First-principles data

According to r2SCAN+rVV10, LiBiOS (No. 29) has a formation enthalpy of -1.24 eV/atom.